We ran r2SCAN+rVV10 on hexagonal AlTaB₄ in P6/mmm and found that its net spin moment is 0.00 μ_B/atom.
We ran HSEsol on tetragonal In₃AgSb₂Te₂ in P-4m2 and found that its static dielectric constant κ is 13.6.